Computed values

- HfPoSe4 [P2/m, No. 10]: r2SCAN+rVV10 mean Bader basin volume (Hf) 13.4 Å³, mean Bader basin volume (Po) 22.8 Å³, mean Bader basin volume (Se) 32.4 Å³